Calculated properties

rev-vdW-DF2 predicts that HCO* → CO* + H* on Ru(10-15) (remark: this method missed its lab check) has an activation barrier from the adsorbed reactant of 0.07 eV. HSE06 on r2SCAN+rVV10 geometries gives t-phase HfO2 (P42/nmc) doped with 12.5% Al (cation-site basis) and 6.25% F (anion-site basis) (fully relaxed, single Hf28Al4O60F4 SQS) (remark: the same calculation in r2SCAN+rVV10 missed its lab check; a more distorted form of the stress-free polar phase is lower; the tetragonal cell is distorted, and is tetragonal only on average) an energy relative to the polar Pca21 phase of -18.4 meV per formula unit. optB88-vdW//r2SCAN+rVV10 gives the reaction MoCl5 → MoCl4* + Cl* at a full inhibitor layer of (dimethylamino)trimethylsilane (bound by SiMe3(NMe2) + H* → SiC3H9* + C2H7N; 3.0 per nm²), less one molecule per cell, on monoclinic ZrO2(-111), hydroxylated (4.5 bridging OH per nm²) (supercell area of 1.33 nm²) (remark: not checked against measurements; other bonds change too) a reaction energy (from the separated reactants to the adsorbed products) of -1.88 eV. scalar-relativistic ωB97M-V predicts that the Be–Ir pair (neutral atoms, isolated) (b = 0 trajectory on the lowest electronic state found, as a function of relative translational energy) (remark: not checked against measurements) has a distance of closest approach (at 300 eV) of 0.584 Å, a distance of closest approach (at 1000 eV) of 0.3913 Å and a distance of closest approach (at 3000 eV) of 0.2506 Å. PBEsol ΔSCF on HSE06 geometries predicts that an O atom (bonded to 1 H at 0.98 Å and 2 Zn at 1.93 to 1.97 Å; bonded to the added H; 1.2 Å into the amorphous InGaZn4O7 from the interface) at Si on Zn's site with added H (charge +1; 2.6 Å into the amorphous InGaZn4O7 from the interface) in a stack of amorphous Al2O3 film on amorphous InGaZn4O7 (remark: atoms' shifts narrowly missed their lab check; one small model of the interface; includes a wider rearrangement of the stack) has a core-level O 1s binding-energy shift (relative to the same atom without the defect) of 1.50 eV, an initial-state part of the O 1s shift (relative to the same atom without the defect) of 0.72 eV and a final-state (screening) part of the O 1s shift (relative to the same atom without the defect) of 0.78 eV. ωB97M-V//ωB97X-D3(BJ) gives the gas-phase dissociation Mo(CO)5(CNMe)⁺ → Mo(CO)5 + CNMe⁺ (CNMe: methyl isocyanide) (remark: not checked against measurements; far from the other functionals) a dissociation energy at 0 K of 6.04 eV. DFT-LDA gives Al0.67Sc0.33N, layered hexagonal, buckling suppressed by constraint, B dopant on 16.7% of cation sites (in-plane cell vectors of the wurtzite phase's (0001) plane scaled by +2% biaxial strain, one special quasi-random Al24Sc16B8N48 cell) (remark: not checked against measurements) an energy relative to the wurtzite film of 192.7 meV per formula unit. r2SCAN+rVV10 predicts that the band of the C-H stretch of CH3 bonded to N (the 2nd highest in wavenumber of 3 such; 2 modes per cell) at the reacting site after the step SiMe3(NMe2) → SiMe3* + NMe2* on pristine α-Al2O3(0001) (simulation cell of 1.4 nm²) (remark: such values missed their lab check in r2SCAN+rVV10; the product may have lower forms) has a harmonic wavenumber of the band's lowest mode of 2924 cm-1 and a harmonic wavenumber of the band's highest mode of 2928 cm-1. PBE0-D3(BJ)//ωB97X-D3(BJ) predicts that PdI2 → PdI + I (gas phase) (remark: not checked against measurements; includes a large, rough spin-orbit shift) has a bond dissociation energy at 0 K of 1.62 eV. r2SCAN+rVV10//rev-vdW-DF2 predicts that adsorbed CH4 on Al-terminated RuAl(100) (remark: the same calculation in rev-vdW-DF2 missed its lab check) has an adsorption energy (negative if bound) of -0.13 eV. RPBE//rev-vdW-DF2 gives the reaction Sc(N(CH3)2)3* → Sc(N(CH3)2)2* + N(CH3)2* on Al/Sc-terminated Al3Sc(111) (remark: this method puts whole depositions too far uphill) a reaction energy (each species adsorbed separately) of 0.24 eV. HSE06+rVV10 on r2SCAN+rVV10 geometries gives Fe adatom on free-standing 1L 1H-MoSe2 with one top-face Se atom exchanged for O (as adsorbed, incident from above, supercell with 81 atoms in the sheet) a highest filled level relative to the vacuum (on the atom's side) of -4.44 eV and a lowest empty level relative to the vacuum (on the atom's side) of -3.88 eV. ωB97M-V//ωB97X-D3(BJ) gives gaseous CoH(CO)2 (name: dicarbonylhydridocobalt) (remark: spin-contaminated) a change in the cation's energy on relaxing from the neutral's geometry of -1.08 eV and a change in the anion's energy on relaxing from the neutral's geometry of -0.36 eV. LAK + Boltzmann transport with a constant mean free path predicts that β-AgMgSb (after r2SCAN structural relaxation) (remark: the same calculation in r2SCAN missed its lab check) has an apparent carrier density from the size of the mean Hall coefficient at 295 K of 0.771 ×10²² cm⁻³ and a Hall mobility at 295 K per nm of mean free path of 1.37 cm²/(V s). TASK on r2SCAN+rVV10 geometries predicts that a zero-bias junction of w-Al0.67Sc0.33N(0001) with Al-terminated RuAl(001) on both sides (8-cation-plane alloy film, zigzag-chain minority-cation order, CsCl-type RuAl strained to match, abrupt contacts, single-domain state) (remark: not checked against measurements; the electrode is strained by up to 5.5%) has an out-of-plane electric field in the film (negative if it opposes the polarization) of 0.3 MV/cm. scalar-relativistic r2SCAN predicts that the Ar–Sr pair (neutral atoms, isolated) (lowest electronic state found, unrestricted calculation) has an expectation value of S² (3.25 Å apart) of 0.00, an expectation value of S² (3.5 Å apart) of 0.00, an expectation value of S² (3.75 Å apart) of 0.00 and an expectation value of S² (4 Å apart) of 0.00. scalar-relativistic r2SCAN gives an isolated pair of neutral W and Ir atoms (lowest electronic state found, spin-unrestricted) a net number of unpaired spins (1.6 Å apart) of 3, a net number of unpaired spins (1.8 Å apart) of 3 and a net number of unpaired spins (2 Å apart) of 3. ωB97M-V//r2SCAN+rVV10 with a CCSD(T) cluster correction gives the etch step (*Si)SiHF2 → *SiF + SiHF(g) (SiHF leaving) on Si(111), with one H on each top Si atom (1.15 nm² cell) (remark: r2SCAN+rVV10 missed its lab check on barriers; the products lie above the transition state; the saddle covers only part of the step; the saddle may be that of another motion) an activation barrier of 2.44 eV and an overall barrier (largest rise from any state to a later one, desorption included) of 2.75 eV. HSE06 hybrid DFT predicts that Ru at the Si position (RuSi) in 3C-CSi (remark: less sure for a partly filled d or f shell; a charge may not be stable) has a transition level above valence band (+2/+1) of 0.02 eV and a transition level below conduction band (+2/+1) of 2.21 eV. ωB97M-V//ωB97X-D3(BJ) predicts that gaseous MoF6 (name: molybdenum hexafluoride) has a Mo 4d share of the extra electron's orbital in the relaxed anion of 62 %, a F 2p share of the extra electron's orbital in the relaxed anion of 31 %, a share of the extra electron's orbital in the relaxed anion that lies outside the free atoms' occupied shells of 7 % and a root-mean-square radius of the extra electron's orbital in the relaxed anion of 1.3 Å. LAK + Boltzmann transport with a constant mean free path gives Ni2P2Y (space group I4/mmm) (after r2SCAN structural relaxation) (remark: not checked against measurements) a transverse orbital magnetoresistance Δρ/ρ (averaged over three axes, with field times mean free path at 100 T nm) of 0.59 %, a transverse orbital magnetoresistance Δρ/ρ (averaged over three axes, with field times mean free path at 1000 T nm) of 17 %, a longitudinal orbital magnetoresistance Δρ/ρ (averaged over three axes, with field times mean free path at 100 T nm) of 0.45 % and a longitudinal orbital magnetoresistance Δρ/ρ (averaged over three axes, with field times mean free path at 1000 T nm) of 13 %. ωB97M-V/SMD//B3LYP-D4 gives the B(OH)2-OSi(OH)3 + H3PO4 reaction in water (B–O cleavage, borosilicate glass cluster model) (with 2 extra explicit water molecules and 1 M etchant, via an associative route) (remark: this method missed its lab check) an electronic energy of the product complex relative to the separated reactants of -35.2 kJ/mol. rev-vdW-DF2//r2SCAN+rVV10 gives the ligand transfer O* + SF4 → O-SF3* + F*, which hands F to a top Y atom (originally bonded to 5 O) on bare bixbyite Y2O3(111) (1.94 nm² cell) (remark: not checked against measurements; the ligand ends on another atom) a reaction energy (from the separated reactants to the product, at the best site found) of -3.71 eV. PBE0-D3(BJ) predicts that gaseous B(NMe2)(OH)2 has a dipole moment of 1.76 D, a HOMO energy of -6.62 eV, a theoretical HOMO-LUMO gap of 6.29 eV, a zero-point energy of 308.0 kJ/mol, a standard entropy at 298 K of 351 J/(mol K) and a harmonic wavenumber of the strongest infrared band of 1583 cm-1. r2SCAN+rVV10 on rescaled rev-vdW-DF2 geometries predicts that one Sb atom replacing one Si atom 3.1 Å under the Si-terminated (011) face of PtSi (unit cell with b < a < c) (remark: the same calculation in rev-vdW-DF2 missed its lab check on pure metals) has a substitution energy (Sb taken from gaseous SbH3 minus 3/2 H2, Si returned to solid Si) of 0.28 eV and a segregation energy (from the like site 5.1 Å deep, negative if this site is favored) of 0.02 eV. scalar-relativistic r2SCAN predicts that the Mg–Co pair (neutral atoms, isolated) (putative electronic ground state) has a highest occupied orbital energy (0.15 Å apart) of -2.56 eV, a highest occupied orbital energy (0.2 Å apart) of -2.80 eV, a highest occupied orbital energy (0.25 Å apart) of -2.65 eV, a highest occupied orbital energy (0.3 Å apart) of -5.90 eV, a highest occupied orbital energy (0.35 Å apart) of -5.58 eV and a highest occupied orbital energy (0.4 Å apart) of -5.21 eV. scalar-relativistic MP2 predicts that an isolated pair of neutral Be and P atoms (lowest electronic state found, head-on collision, by centre-of-mass energy) (remark: not checked against measurements) has a distance of closest approach (at 1000 eV) of 0.2498 Å and a distance of closest approach (at 3000 eV) of 0.1324 Å. HSE06-D3(BJ)//r2SCAN+rVV10 predicts that the reaction O-H* + MoO2Cl2 → O-MoO2Cl* + HCl (first ligand exchange) on hydroxylated (0001) slab of hexagonal La2O3 bearing 10.0 OH per square nanometer of surface (surface supercell of 1.20 nm²) (remark: r2SCAN+rVV10 missed its lab check on barriers; a higher saddle may lie on the way; a lower path may exist; the saddle covers only a later part of the step; the saddle may be that of another motion) has an activation barrier (from the start of the path) of 1.49 eV, a transition-state energy (relative to the separated reactants) of -1.98 eV, a reverse barrier (from an intermediate) of 0.03 eV and an overall barrier (largest rise from any state to a later one, desorption included) of 1.83 eV. transition-state theory on r2SCAN+rVV10 (no better than guessing on published processes) predicts that the initial uptake of diethylzinc after the inhibitor (dimethylamino)trimethylsilane (100 Pa; a full layer wherever it stays) on clean Mo(110) vs. amorphous SiO2 with 4.1 OH/nm² (10 Pa precursor partial pressure) (remark: this method missed its lab check on sticking probabilities; first steps on ideal surfaces, not a film's selectivity; one patch of a glass that a learned potential made; the slab has a lower form; this approach missed its lab check on selectivity; uptake on Mo(110) may be too high; uptake on SiO2 may be too high) has a log10 of the uptake rate on Mo(110) over that on SiO2 (150 °C) of 10.6 and a log10 of the uptake rate on Mo(110) over that on SiO2 (250 °C) of 9.7. r2SCAN-D4//ωB97X-D3(BJ) gives gaseous Ta(NEtMe)3 (name: tris(ethylmethylamido)tantalum) (remark: not checked against measurements; the ion is at best metastable) an adiabatic electron affinity of 0.02 eV and an anion vertical detachment energy of 0.19 eV. HISS predicts that Ir at the Ga position (IrGa) in GaInO4Zn (space group P2/m) (ordered cation arrangement, net magnetization 1 μB (q = +1), 2 μB (q = 0)) (remark: this method missed its lab check) has a transition level above valence band (+1/0) of 2.59 eV and a transition level below conduction band (+1/0) of 1.46 eV. r2SCAN ΔSCF on r2SCAN+rVV10 geometries gives a surface O atom (bonded to H and Zn, and to Hf of the adsorbate; donating an H bond to O; 0.6 Å above the adsorbate-free surface's top heavy atom) beside the adsorbed product of the step O-H* + HfCl4 → O-HfCl3* + HCl on hydroxylated (0001) surface of wurtzite ZnO with 5.6 bridging OH groups per nm² (adsorption density 0.92 nm⁻²) (remark: its lab check passed, but had no case like this; the slab has an unscreened polarization field; the product may have lower forms) a final-state (screening) part of the O 1s shift (relative to the substrate's own line) of 0.75 eV.